Task: estimate the WC result for Cu3 Nb1 [Pm-3m, cubic].
Answer: formation energy 0.38 eV per atom